{"compound": "diamond (carbon)", "system": "O_{C}, charge -2, Cs but nearly C2v symmetry", "method": "DFT (r2SCAN)", "interatomic distance d_O–C from the defect O, averaged over 2 adjacent C atoms [angstrom]": 1.366, "total spin magnetic moment [μ_B]": 0}